Computed values

| Formula | System | Functional | Remark | Minimum bond distance r_min(Ta–Ta) [Å] | Longest Ta–Ta bond [Å] | Ta(surface)-C(adsorbate) bond distance [Å] | Ta(surface)-O(adsorbate) bond distance [Å] |
|---|---|---|---|---|---|---|---|
| bare Ta(110) | surface Ta atom (bonded to 10 Ta, and to C and O of the adsorbate; 0.1 Å above the adsorbate-free surface's top heavy atom; one of 4 alike) beside the adsorbed product of the step Ru(dmbd)(CO)3 → Ru(dmbd)(CO)2* + CO* (dmbd = 2,3-dimethylbutadiene), coverage 0.81 per nm² | r2SCAN+rVV10 | the product may have lower forms | 2.81 | 3.39 | 2.26 | 2.31 |